Crystal	System	Functional	Remark	Second-order elastic constant C44 [GPa]	Second-order elastic constant C55 [GPa]	Second-order elastic constant C66 [GPa]
Y- and H-doped o-Hf0.5Zr0.5O2 (Pca2₁), Y on 6.25% of cation sites and H on 3.12% of anion sites	stress-free, one Hf15Zr15Y2O62H2 SQS, monodomain, 1 = long axis, 3 = polarization direction with fluorite as the nonpolar reference	r2SCAN meta-GGA	not checked against measurements	88	82	119
Al- and Cl-doped o-ZrO2 (Pca2₁), Al on 3.12% of cation sites and Cl on 1.56% of anion sites	stress-free, one Zr31AlO63Cl SQS, monodomain, 1 = long axis, 3 = polarization direction with fluorite as the nonpolar reference	HSE06 hybrid DFT	not checked against measurements	86	66	108
Pca2₁ ZrO2 with Ca on 3.12% and W on 3.12% of the cation sites	stress-free, one Zr30CaWO64 SQS, monodomain, 1 = long axis, 3 = polarization direction with fluorite as the nonpolar reference	r2SCAN+rVV10	not checked against measurements	85	84	121
polar orthorhombic (Pca21) ZrO2 with Sc on 12.5% of the cation sites and Mo on 6.25% of the cation sites	stress-free, one quasi-random Zr26Sc4Mo2O64 cell, single domain, axis 1 the long one and 3 along the polarization as counted from fluorite	r2SCAN meta-GGA	not checked against measurements	77	61	101